DFT results

| compound | case | method | remark | defect transition level (+1/-1) above E$_{V}$ of GaN [eV] |
|---|---|---|---|---|
| nitrogen-vacancy–oxygen complex near the interface of SiO$_{2}$-capped GaN(1$\bar{1}$00) | depth in GaN = 0.5 Å, relative to interface 1 | HSE06 hybrid DFT | one site in one model; this method missed its lab check | 2.94 |